Q: What does DFT-r2SCAN give for a (110) film of Co2PtNi2 (about 7 Å thick (on the ordered crystal's own axes), with Pd for the outermost Pt)?
A: The density of states within about 0.2 eV of the Fermi energy is 1.021 states/eV per atom, the near-EF spin polarization is -70.53 % and the maximum site-projected spin moment is 2.086 μB.

Q: What does LDA (VWN) give for LaYAgZn(110) surface (space group F-43m) (15.5-Å-thick slab)?
A: The density of states within about 0.2 eV of the Fermi energy is 1.078 states/eV per atom.

Q: What does DFT-HSE06 give for the (110) surface of TiW4 (space group I4/m) (10.0 Å film)?
A: The density of states within about 0.2 eV of the Fermi energy is 0.663 states/eV per atom.

Q: What does DFT-r2SCAN give for Ta8Pt(100) surface (space group I4/mmm) (19.2-Å-thick slab)?
A: The density of states within about 0.2 eV of the Fermi energy is 0.821 states/eV per atom.

Task: estimate the optB86b-vdW result for NbWMo2 (space group Immm).
Answer: density of states within about 0.2 eV of the Fermi energy 0.459 states/eV per atom and mean carrier speed at the Fermi energy 7.540 10⁵ m/s

Q: What does HISS give for LaScCu4 (space group P6/mmm)?
A: The density of states within about 0.2 eV of the Fermi energy is 0.541 states/eV per atom.

Q: What does DFT-HSE06 give for HfCoGe(100) surface (space group Pnma) (16.0-Å-thick slab)?
A: The density of states within about 0.2 eV of the Fermi energy is 0.427 states/eV per atom.

Task: estimate the r2SCAN+rVV10 result for InVCGe (space group R3m).
Answer: density of states within about 0.2 eV of the Fermi energy 0.281 states/eV per atom and mean carrier speed at the Fermi energy 3.949 10⁵ m/s

Task: estimate the MS1 result for MgHfAs2(11-20) surface (space group R-3m) (9.5-Å-thick slab).
Answer: density of states within about 0.2 eV of the Fermi energy 0.253 states/eV per atom

Task: estimate the DFT-PBEsol result for a (001) slab of ullmannite (NiSbS) (5.9-Å-thick slab).
Answer: density of states within about 0.2 eV of the Fermi energy 0.650 states/eV per atom

Task: estimate the HISS result for TiTa4Mo5(110) surface (space group P4/mmm) (6.8-Å-thick slab) (remark: doubtful).
Answer: density of states within about 0.2 eV of the Fermi energy 0.645 states/eV per atom

Q: What does DFT (LDA) give for Sr2NiGe (space group R3m)?
A: The density of states within about 0.2 eV of the Fermi energy is 0.871 states/eV per atom and the mean carrier speed at the Fermi energy is 2.426 10⁵ m/s.

Q: What does AM05 give for YZnRhGe2(100) surface (space group I-4m2) (4.0-Å-thick slab)?
A: The density of states within about 0.2 eV of the Fermi energy is 0.507 states/eV per atom.

Q: What does MS0 give for Ca5Mg4Al(110) surface (space group P4/mmm) (8.2-Å-thick slab)?
A: The density of states within about 0.2 eV of the Fermi energy is 0.760 states/eV per atom.

Task: estimate the DFT-PBEsol result for Ba2SrMg(110) surface (space group P4mm) (6.0-Å-thick slab).
Answer: density of states within about 0.2 eV of the Fermi energy 1.290 states/eV per atom

Task: estimate the HISS+SOC result for Y2Pt2Sn(100) surface (space group P4/mbm) (11.4-Å-thick slab) (remark: doubtful).
Answer: density of states within about 0.2 eV of the Fermi energy 0.355 states/eV per atom

Task: estimate the DFT-r2SCAN result for Ta5Cu4Ge4(101) surface (space group I4/m) (3.4-Å-thick slab).
Answer: density of states within about 0.2 eV of the Fermi energy 0.729 states/eV per atom

Task: estimate the PBEsol+D3(BJ) result for HgSn3SbAs(100) surface (space group P21/m) (8.7-Å-thick slab).
Answer: density of states within about 0.2 eV of the Fermi energy 0.359 states/eV per atom

Q: What does r2SCAN+SOC give for Rb3As2(110) surface (space group C2/c) (18.9-Å-thick slab)?
A: The density of states within about 0.2 eV of the Fermi energy is 0.948 states/eV per atom.

Q: What does DFT-PBEsol give for a (001)-oriented slab of AuBiTe (~10 Å thick, indexed on the ordered crystal's axes, outermost Bi replaced by As)?
A: The density of states within about 0.2 eV of the Fermi energy is 0.435 states/eV per atom.

Q: What does HSEsol+SOC give for RuN2 (space group Pnnm)?
A: The density of states within about 0.2 eV of the Fermi energy is 0.209 states/eV per atom.

Task: estimate the DFT-PBEsol result for V7Si (space group I4/mmm).
Answer: density of states within about 0.2 eV of the Fermi energy 1.354 states/eV per atom, Hill-averaged shear modulus GH 55.79 GPa, modulus of elasticity (Hill average) 153.1 GPa, elastic constant C11 281.7 GPa, elastic constant C12 157.3 GPa and elastic constant C13 159.4 GPa

Task: estimate the HSE06+D3(BJ) result for a sheet of HfTaTi2Se8 (space group C2/m) (2 layers).
Answer: density of states within about 0.2 eV of the Fermi energy 0.204 states/eV per atom

Task: estimate the optB86b-vdW result for the (100) surface of Rh3Al (space group I4/mmm) (7.6 Å film).
Answer: density of states within about 0.2 eV of the Fermi energy 1.117 states/eV per atom